formula	space group	system	method	remark	net magnetic moment [μB/atom]
Ru4Rh3Ni	P-6m2	(11-20) surface, 6.7 Å film	r²SCAN	-	0.44
intermetallic PtNi₆	R3̄m, rhombohedral	-	PBEsol	-	0.59
intermetallic HfNbMn₂	Fm3̄m, cubic	(110) face, film thickness 4.3 Å	PBEsol	-	0.73
Fe₃As (iron arsenide)	P6₃/mmc, hexagonal	(0001) face, film thickness 10.5 Å	HSE06	-	2.29
double perovskite Y₂CoMnO₆	-	(010) face, film thickness 8.3 Å	r2SCAN+rVV10	-	0.66
La₃Co₃Sb (lanthanum cobalt antimonide)	P6₃/m, hexagonal	(0001) face, film thickness 10.6 Å	N12	-	0.00
intermetallic Co₄NiAl₃	Cmmm, orthorhombic	-	LDA	-	0.17
praseodymium chromate(V)	I4₁/amd, tetragonal	(110) face, film thickness 5.1 Å	PBEsol+SOC	-	0.49
Ba₂YOsO₆ (barium yttrium osmium oxide)	Fm3̄m, cubic	(110) face, film thickness 8.8 Å	PBEsol	not the ground state	0.17
intermetallic Ti₅MoMn₆	Immm, orthorhombic	(001) face, film thickness 18.7 Å	r²SCAN	doubtful	0.44
Ag₂Cu₂TeO₆	-	film, in (010) orientation,, about 9 Å thick, orientation given in the ordered crystal's axes, with zinc in place of the outermost copper	PBEsol	doubtful	0.09
intermetallic MnFeNi₂	R3m, rhombohedral	(112̄0) face, film thickness 7.3 Å	HSE06	doubtful: the result may owe much to the strain of another method's geometry	2.11